crystal, space group, system, functional, remark, ΔE_sub [eV]
WTaSeTe3, P3m1, "In_W center, 1 out of 4", MACE-MPA-0 (machine-learned potential), doubtful: it includes the strain energy of another functional's geometry, 1.6
Co8GeSi7, R3, "Fe substituting for Co (site 4 of 4), 1 in 16", MACE-MPA-0+D3(BJ) (machine-learned potential), -, -0.1
wurtzite ZnS, P63mc, "P_S center, 1 out of 18", DFT-PBEsol, -, 2.5
Sn3GeSe8, P-3m1, "Bi substituting for Sn (site 1 of 2), 1 in 9", PBE+D3(BJ), -, 0.8
Cd3Zn3S4Se2, P3m1, "Cl_S center (site 1 of 4), 1 out of 12", PET-OMat-S (machine-learned potential), -, 0.2
As3SbSeTe5, P1, "P_Te center (site 4 of 5), 1 out of 15", DFT-r2SCAN, doubtful: it includes the strain energy of another functional's geometry, 0.8
AlBP2, P-4m2, "Si_P center, 1 out of 16", DFT-PBE, doubtful: it includes the strain energy of another functional's geometry, 1.5
LaYPd5Zn5, P3m1, "Al_Zn center (site 3 of 3), 1 out of 15", DFT-PBEsol, -, -0.2